Calculated properties

| crystal | symmetry | system | method | result |
|---|---|---|---|---|
| Zr2Au | I4/mmm | (101) surface, 9.4 Å film | DFT (PBEsol) | surface energy 1.97 J m⁻² |
| K2NaCl3 | P-3m1 | - | HSE06@PBE | computed bandgap 6.25 eV |